Computed values

At the r2SCAN level, Cu2HfIn [Fm-3m] shows a rigidity modulus of 57 GPa and a Young's modulus E of 150 GPa.

According to r2SCAN, SrPtIn2 [Cmcm] has a rigidity modulus of 30 GPa and a Young's modulus E of 77 GPa.

At the r²SCAN+rVV10 level, arsenopyrite-type RuSbTe shows a rigidity modulus of 80 GPa and a Young's modulus E of 196 GPa.

According to r²SCAN+rVV10, Ta4Ni3 [P6/mmm] has a rigidity modulus of 133 GPa and a Young's modulus E of 336 GPa.